With rev-vdW-DF2, we obtain for ZrSnS2Se2 in Pm a volume of 25.2 Å³/atom.